Calculated properties

CdZrO3 [No. 167]; PBEsol; frequency of the lowest Γ-point optical mode (negative values denote imaginary frequencies) -82.58 1/cm
Y6NbS12 [No. 148]; MACE-MPA-0 (machine-learned potential); frequency of the lowest Γ-point optical mode (negative values denote imaginary frequencies) -107.9 1/cm
MnRuZn4 [No. 71]; MACE-MPA-0 (machine-learned potential) (remark: not the ground state); frequency of the lowest Γ-point optical mode (negative values denote imaginary frequencies) 65.46 1/cm
B4P3As [I-42m], -3% uniaxial strain along [001]; PBEsol; frequency of the lowest Γ-point optical mode (negative values denote imaginary frequencies) 250.6 1/cm
NiLi2Mn2O6 [No. 146]; PET-OMat-S+D3(BJ) (machine-learned potential); frequency of the lowest Γ-point optical mode (negative values denote imaginary frequencies) 101.5 1/cm
Mn3Fe4 [No. 139]; MACE-MPA-0 (machine-learned potential); frequency of the lowest Γ-point optical mode (negative values denote imaginary frequencies) 113.0 1/cm
CaPdAl2Ge [No. 107]; PBEsol; frequency of the lowest Γ-point optical mode (negative values denote imaginary frequencies) 125.5 1/cm
ordered Ta0.5Nb0.5W [No. 47]; SevenNet-0 (machine-learned potential); frequency of the lowest Γ-point optical mode (negative values denote imaginary frequencies) 71.45 1/cm
YPd5S [P4/mmm]; PBEsol; frequency of the lowest Γ-point optical mode (negative values denote imaginary frequencies) 92.03 1/cm; R(589 nm) 54.89 %; n at 589 nm 3.139; Im(ñ) at 589 nm 3.271; n at 193 nm 1.297; Im(ñ) at 193 nm 1.794
Rb2TiBr5 [No. 123]; SevenNet-l3i5 (machine-learned potential); frequency of the lowest Γ-point optical mode (negative values denote imaginary frequencies) 19.38 1/cm
Mg2Au2Ga [No. 43]; PET-MAD-S 1.6 (machine-learned potential); frequency of the lowest Γ-point optical mode (negative values denote imaginary frequencies) 37.49 1/cm
YAl2GaN4 [Cmmm]; PBEsol; frequency of the lowest Γ-point optical mode (negative values denote imaginary frequencies) 103.5 1/cm
Co8Pt3 [No. 12]; EAM (force field); frequency of the lowest Γ-point optical mode (negative values denote imaginary frequencies) 60.72 1/cm
Ga6P4SbAs [No. 21]; PET-OMAD-S (machine-learned potential); frequency of the lowest Γ-point optical mode (negative values denote imaginary frequencies) 70.46 1/cm
Pt3Ni7 [No. 38]; PET-OMat-S (machine-learned potential); frequency of the lowest Γ-point optical mode (negative values denote imaginary frequencies) 80.85 1/cm
S [I4/mmm], at 3 GPa; rVV10; frequency of the lowest Γ-point optical mode (negative values denote imaginary frequencies) 190.3 1/cm
CrPt6Sb [P4/mmm]; MACE-MPA-0 (machine-learned potential); frequency of the lowest Γ-point optical mode (negative values denote imaginary frequencies) 50.71 1/cm
Ir3Ge [No. 221]; HISS; frequency of the lowest Γ-point optical mode (negative values denote imaginary frequencies) 45.18 1/cm
SrNb2O6 [No. 51]; MACE-MPA-0 (machine-learned potential); frequency of the lowest Γ-point optical mode (negative values denote imaginary frequencies) -134.4 1/cm
Pd4Ir4Si3Ge [No. 107]; PET-OMat-S (machine-learned potential); frequency of the lowest Γ-point optical mode (negative values denote imaginary frequencies) -41.68 1/cm
BaSrIn4O8 [No. 1]; MACE-MPA-0 (machine-learned potential); frequency of the lowest Γ-point optical mode (negative values denote imaginary frequencies) 64.95 1/cm
SnSi8C [No. 160]; MACE-MPA-0 (machine-learned potential); frequency of the lowest Γ-point optical mode (negative values denote imaginary frequencies) 45.47 1/cm
Y2ScNi9 [No. 166]; SevenNet-0 (machine-learned potential); frequency of the lowest Γ-point optical mode (negative values denote imaginary frequencies) 87.22 1/cm
ordered YTe0.5S0.5 [No. 194]; PBEsol; frequency of the lowest Γ-point optical mode (negative values denote imaginary frequencies) 78.13 1/cm